DFT results

With MACE-MPA-0 (machine-learned potential), we obtain for La4Ni3PtSi4 (C2) a G_H of 30.51 GPa, a VRH-averaged elastic modulus E of 81.26 GPa, a maximum phonon frequency at Γ (simulation cell) of 285.6 cm^-1, an enthalpy of mixing ΔH_mix from the I41md end members LaNiSi and LaPtSi of 0.296 meV per atom, a ν_VRH of 0.332 and an aggregate compressional wave velocity V_P of 4.211 km s⁻¹.
With revTPSS, we obtain for Rb3OI (Pm-3m, no. 221) a volume per atom of 35.7 Å³ per atom.
With HISS, we obtain for Ni6GeSi2 (P-62m, no. 189) (remark: doubtful: it relaxed to a cell whose proportions differ from the given one's by over 8%) a DOS within ~0.2 eV of E_F of 0.165 states/eV per atom.
With r2SCAN, we obtain for Mn3FeAg2Al6 (I4mm, no. 107) (remark: doubtful: the cell isn't fully relaxed) a calculated energy gap of 0.00 eV.
Calculations on AgIn2 (P4/mmm, no. 123) with r2SCAN (remark: doubtful) yield a mean Fermi velocity ⟨v_F⟩ of 11.48 10⁵ m/s.
With r2SCAN, we obtain for Ga2AlN3 (I-4m2) (+1.6% uniaxial strain along [110]) a unit cell dimension a of 3.173 Å, a lattice parameter c of 13.28 Å, a volumetric mass density of 5.179 g/cm^3, a mean nearest-neighbour distance of 1.924 Å, a shortest bond length from N to its first coordination sphere of 1.898 Å and a largest N–ligand distance in the first coordination shell of 1.956 Å.
With BEEF-vdW, we obtain for Ti5Co (P4/mmm, no. 123) a volume per atom of 15.8 Å³ per atom.
With HSE06, we obtain for HgSbAs (P3m1, no. 156) a θ_D^el of 118.9 K.
With r2SCAN, we obtain for CaSiPAs (I2_12_12_1, no. 24) a volumetric mass density of 3.154 g/cm^3, a mean nearest-neighbour distance of 2.431 Å, a unit cell dimension a of 6.684 Å, a unit-cell edge length b of 6.720 Å, a lattice parameter c of 8.160 Å and an avg. NN distance at the Ca site (4 neighbors) of 2.935 Å.
With PBEsol, we obtain for LuAlCO (P6_3mc, no. 186) a volume per atom of 12.6 Å³ per atom.
Calculations on Hf2N2Se (P6_3/mmc, no. 194) (on the lattice of Hf2N2S) with r²SCAN+rVV10 yield a calculated energy gap of 0.92 eV.
With PBEsol, we obtain for IrCu2 (C2/m, no. 12) a B_0 of 227 GPa.
With rev-vdW-DF2, we obtain for FeRhCoSi (F-43m, no. 216) a volume per atom of 12.0 Å³ per atom.
Calculations on YAlCO (R-3m, no. 166) with PBEsol yield a C13 of 103.4 GPa, a C33 of 272.1 GPa, a C44 of 112.1 GPa, a ν_VRH of 0.227, an aggregate compressional wave velocity V_P of 8.226 km s⁻¹ and a transverse acoustic velocity v_T in polycrystalline form of 4.886 km s⁻¹.
With HSE06, we obtain for Al3GaSb2Bi2 (Fmm2, no. 42) (-3% uniaxial strain along [010], other dimensions held) a lowest zone-center optical phonon frequency (negative if imaginary) of 51.39 cm^-1.
With PET-OMat-S (machine-learned potential), we obtain for Ta4Cr3 (P6/mmm, no. 191) a volume per atom of 15.5 Å³ per atom.